transition-state theory on r²SCAN+rVV10 gives the reaction Si-O + H2S → Si-SH + H-O of one molecule with one Si-O bond in amorphous SiOCN with 11 at.% H (Si₄₀O₄₀N₁₈C₁₀H₁₄ model) (local environment of one typical 1.66 Å bond: 2 O, 1 N and 1 C around the attacked Si, 2 Si around the departing O, with a 120° bond angle at the latter) (remark: not checked against measurements; the glass is a bond-switching model; rough, as the saddle's unstable mode wasn't resolved; the attacked bond doesn't fully break; no tunnelling or back reaction) a pre-exponential factor including the ZPE term at 900 °C (log10 of the value in s⁻¹) of 12.3.